DFT results

[r2SCAN+rVV10] single Ru atom on unsupported pristine trigonal-prismatic (1H) monolayer WSe₂ at 4% equibiaxial tensile strain, at the transition state for passing through: distance from the sheet's mid-plane = 2.16 Å, Bader charge of Ru = 0.13 e, Hirshfeld moment of Ru = 1.36 μB, net spin moment = 2 μB, shortest Ru-Se distance = 2.34 Å, shortest Ru-W distance = 2.34 Å
[r2SCAN+rVV10] lone iridium atom on a free-standing one-layer 1T-ZrS₂ membrane with two S vacancies, one in each face and as near each other as possible, where it lands (remark: this method missed its lab check): distance from the sheet's mid-plane = 1.52 Å
[r2SCAN+rVV10] Li atom adsorbed on divacancy-defective free-standing graphene, where it lands (remark: this method missed its lab check): distance from the sheet's mid-plane = 1.42 Å
[r2SCAN+rVV10] Zr (single atom) / free-standing pristine 1L 1H-MoSe₂, at its deepest site (remark: a lower state that displaces an atom of the sheet isn't counted): distance from the sheet's mid-plane = 0.00 Å, Bader charge of Zr = 1.61 e, Hirshfeld moment of Zr = 0.00 μB, net spin moment = 0 μB, shortest Zr-Mo distance = 2.50 Å, shortest Zr-Se distance = 2.52 Å